DFT results

polar orthorhombic (Pca21) HfO2 with Al on 3.12% of the cation sites, Gd on 3.12% of the cation sites and compensating vacancies on 1.56% of the O sites (stress-free, one quasi-random Hf30AlGdO63 cell) was studied in DFT (PBEsol) (remark: not checked against measurements; 4f levels left out), where its computed bandgap energy (counting any defect levels) equals 3.78 eV.